According to r2SCAN+rVV10, triclinic K5As4 in P1 has a heat of formation of -0.50 eV per atom. Measurements on K5As4 (C2/m) find a formation enthalpy of -452.7 kJ/mol (298 K).
According to r2SCAN+rVV10, monoclinic bismuth disulfide in C2/m has a heat of formation of -0.37 eV per atom.
According to r2SCAN+U, palmierite-type barium orthovanadate has a heat of formation of -3.08 eV per atom.
At the r2SCAN+rVV10 level, KGe3P3 in Pbam shows a heat of formation of -0.24 eV per atom.
According to r2SCAN meta-GGA, cubic Pd2B in Pa-3 has a heat of formation of -0.25 eV per atom.
According to r2SCAN+U, α-manganous sulfate has a heat of formation of -1.85 eV per atom. Experiment gives it a formation enthalpy of -254.6 kcal/mol, or -1.8401 eV/atom (298 K, evaluated from literature data).
According to r2SCAN meta-GGA, monoclinic Ag2ZnNiO4 in C2/c has a heat of formation of -0.87 eV per atom.
At the r2SCAN+D4 level, monoclinic yttrium dioxycarbonate in C2/c shows a heat of formation of -3.13 eV per atom.
According to GGA-PBEsol, tetragonal Nb5Tl2Te2 in I4/mmm has a heat of formation of -0.16 eV per atom.
At the r2SCAN meta-GGA level, monoclinic SrBi7Cu7RuO8Se8 in Pm shows a heat of formation of -0.82 eV per atom.
At the r2SCAN meta-GGA level, triclinic Ni16Pt15AuGe7Si24B in P1 shows a heat of formation of -0.49 eV per atom.
According to r2SCAN+D4, trigonal V3Se3I in P3m1 has a heat of formation of -0.95 eV per atom.